Simulation summary

Cs2HfS3 [Cmcm, No. 63]
functional: r2SCAN+rVV10
shortest Hf–S bond length: 2.34 Å
shortest Cs–S bond length: 3.49 Å

ordered Ta0.5Nb0.5 [Pm-3m, No. 221]
functional: r²SCAN
shortest Ta–Nb bond length: 2.86 Å

Ba3Ca [P2/m]
functional: r²SCAN
NN Ba–Ba separation: 4.10 Å
NN Ca–Ca separation: 4.24 Å

YAu2Zn [Pnma, No. 62]
functional: r²SCAN
shortest Au–Zn bond length: 2.59 Å
shortest Y–Au bond length: 2.97 Å

ScRu2In [Cm, No. 8]
functional: r²SCAN
NN Ru–Ru separation: 2.67 Å
shortest Sc–Ru bond length: 2.70 Å
shortest Ru–In bond length: 2.74 Å

CsTl2ScCl6 [R-3, No. 148]
functional: r2SCAN+rVV10
shortest Sc–Cl bond length: 2.49 Å
shortest Tl–Cl bond length: 3.16 Å
shortest Cs–Cl bond length: 3.35 Å

PrCo12B6 [R-3m]
functional: r²SCAN
shortest Co–B bond length: 2.02 Å
shortest Pr–B bond length: 3.04 Å

Heusler Co2HfSn
functional: r²SCAN
shortest Co–Hf bond length: 2.69 Å
shortest Co–Sn bond length: 2.69 Å